SeAsPO6F2 (space group P3) by SevenNet-l3i5+D3(BJ) (machine-learned potential) → volume per atom 14 A^3/atom
Hf2ZrS2Se4 (space group C2/m), -1% biaxial strain in the (001) plane by rVV10 → volume per atom 25 A^3/atom